Computed values

formula, symmetry, system, method, result
Ta3N5 (tritantalum pentanitride), #63, H at an interstitial site, hybrid DFT (HSE06), d_NN(H–N) at q = +1 1.04 Å
ordered In0.125Al0.875N, #8, "H at an interstitial site, alloy with an ordered atomic arrangement", DFT (r2SCAN), d_NN(H–N) at q = +1 1.02 Å; d_NN(H–Al) at q = -1 1.75 Å
β-trisilicon tetranitride, -, H at an interstitial site, DD-RSH-CAM, d_NN(H–N) at q = +1 1.08 Å; d_NN(H–Si) at q = -1 1.59 Å